1. TbPdGe (Imm2, no. 44): DFT (r2SCAN) mean Bader basin volume (Tb) 16.7 Å³, mean Bader basin volume (Pd) 21.6 Å³, mean Bader basin volume (Ge) 20.2 Å³
2. VRuIr (Cmcm): DFT (r2SCAN) mean Bader basin volume (V) 9.1 Å³, mean Bader basin volume (Ru) 14.6 Å³, mean Bader basin volume (Ir) 17.1 Å³
3. KFeBr₃ (Pnma, no. 62): r2SCAN+U+rVV10 mean Bader basin volume (K) 20.7 Å³, mean Bader basin volume (Fe) 12.2 Å³, mean Bader basin volume (Br) 34.4 Å³
4. K2UO2Br4 (C2/m): r2SCAN+rVV10 mean Bader basin volume (K) 22.2 Å³, mean Bader basin volume (U) 16.9 Å³, mean Bader basin volume (O) 18.8 Å³, mean Bader basin volume (Br) 38.4 Å³